Simulation summary

transition-state theory on HSE06-D3(BJ)//r²SCAN+rVV10 predicts that the reaction O-H* + MoOF4 → O-MoOF3* + HF at a full inhibitor layer of (dimethylamino)trimethylsilane (bound by SiMe3(NMe2) + H* → SiC3H9* + C2H7N; 2.8 per nm²), less one molecule per cell, on a-SiO2 with a surface OH coverage of 4.1 per nm² (A = 1.45 nm², P = 10 Pa) (remark: not checked against measurements; one patch of a glass that a learned potential made; the slab has a lower form; with estimated vibrations) has a log₁₀ of the net reaction rate per surface site (s⁻¹) at 250 °C, side reactions ignored of -2.1, a log₁₀ of the net reaction rate per surface site (s⁻¹) at 400 °C, side reactions ignored of -1.6 and a log₁₀ of the net reaction rate per surface site (s⁻¹) at 550 °C, side reactions ignored of -1.3.